Within r2SCAN, O-site Te (Te_O) in m-O₂Zr (on O bonded to 4 Zr at 2.21 Å on average, magnetization 0 μB per cell at charge +4 and 1 μB per cell at charge +3) (remark: it has rearranged away from the named sites; one charge is never the lowest (negative U); this method missed its lab check) is found to have a (4+/3+) thermodynamic transition level above the valence band edge of 2.23 eV and a (4+/3+) thermodynamic transition level below the conduction band edge of 1.93 eV.
Within PBEsol, Co_3 on clean RuO₂(110) (lowest-energy 3D or upright configuration) (remark: the slab's magnetism may be an artefact) is found to have a closest Co···Co contact within the cluster of 2.15 Å, a shortest distance to a surface O atom of 1.85 Å, a net Bader charge of the cluster of 1.29 e, a net Hirshfeld spin moment of the cluster of 6.0 Bohr magnetons and an E_adh (vs. isolated cluster at its as-adsorbed geometry, positive if bound) of 6.74 eV.